First-principles data

| Compound | Space group | Case | Theory | Remark | Result |
|---|---|---|---|---|---|
| Nb4W5 | I4/mmm | (100) surface, 4.8 Å film | HISS | - | DOS within ~0.2 eV of EF 0.976 states/eV per atom |
| (11-20) hexagonal MgScAu2Si2 surface | P-6m2 | 6.3 Å thin film | TM | - | DOS within ~0.2 eV of EF 0.284 states/eV per atom |
| (101) tetragonal MnCo3Al2 surface | P4/mmm | 10.7 Å thin film | DFT (r2SCAN) | doubtful: the cell isn't fully relaxed | DOS within ~0.2 eV of EF 0.399 states/eV per atom; electron spin polarization in an energy window around EF 7.10 %; maximum atom-resolved spin moment 3.795 μ_B |
| TaW4 | I4/m | (100) surface, 7.1 Å film | hybrid DFT (HSE06) | - | DOS within ~0.2 eV of EF 0.602 states/eV per atom |
| (11-20) trigonal HfTaSi2C4 surface | P3m1 | 8.1 Å thin film | DFT (PBEsol) | - | DOS within ~0.2 eV of EF 0.193 states/eV per atom |
| tetragonal Mg4PtCu | I422 | - | r2SCAN+D3(BJ)-ATM | - | DOS within ~0.2 eV of EF 0.405 states/eV per atom |
| (100) Rh2O3(II)-type Fe2O3 surface | - | 3.4 Å thin film | DFT (LDA) | - | DOS within ~0.2 eV of EF 0.911 states/eV per atom; electron spin polarization in an energy window around EF -11.55 %; maximum atom-resolved spin moment 3.095 μ_B |
| Ag5Sn | - | (010)-oriented film, roughly 9 Å in thickness, corresponding to a {110} face of the cubic parent | HISS | - | DOS within ~0.2 eV of EF 0.186 states/eV per atom |
| tetragonal Zr2PdZn2 | P4/mbm | - | OFR2 | - | DOS within ~0.2 eV of EF 0.732 states/eV per atom |
| tetragonal NiSi | P4/mmm | - | DFT (PBEsol) | - | DOS within ~0.2 eV of EF 0.437 states/eV per atom; average band velocity magnitude at EF 4.545 10⁵ m/s |
| (100) orthorhombic Ti2NbB4 surface | Immm | 7.6 Å thin film | DFT (r2SCAN) | - | DOS within ~0.2 eV of EF 0.471 states/eV per atom |
| (100) K2NiF4-type Cs2AgF4 surface | I4/mmm | 11.1 Å thin film | optPBE-vdW | - | DOS within ~0.2 eV of EF 0.421 states/eV per atom |